DFT results

Compound	Space group	System	Method	Result
SnNb2O6	C2/c	-	r²SCAN	K0 112 GPa
NiNb3Ti4	No. 123	-	r²SCAN	magnetization M 0.00 μB per atom
FeNi2S3	No. 59	-	r²SCAN	magnetization M 0.00 μB per atom
Cu3Ag3SrBa2Si3Te12	No. 1	-	HSE	theoretical E_gap 1.71 eV
W3TiSi8	No. 123	-	r²SCAN	formation energy per atom -0.33 eV per atom
MgPt5Si	P4/mmm	spin-orbit: if heavy	the Boltzmann equation for a metal (r²SCAN, scaled by Ziman's formula, with PBEsol's spin-orbit correction)	ρph(77 K) from Ziman's formula (r2SCAN, with any SOC correction) 4.07 μΩ-cm
CrBS3	R-3c	-	r²SCAN+rVV10	formation energy per atom -0.69 eV per atom
VLi3Cs2O4	No. 72	-	r²SCAN+U	theoretical smallest valence-to-conduction band separation at the same k-point 1.66 eV